Calculated properties

With PBEsol (partly with r2SCAN force constants) + T-matrix and Boltzmann transport, we obtain for phosphorus at an interstitial site (P_i) in zinc blende carborundum (q = +1, without phonon-carrier scattering) (remark: the same calculation in r2SCAN missed its lab check on dopants that give free carriers; the defect's scattering is probably a little low; may not be converged in the phonon mesh; rough, as it's largely extrapolated to long waves; from a small supercell, whose images affect the defect strongly) a kL (300 K, defect conc. 1e21 cm⁻³) of 65.2 W/(m K).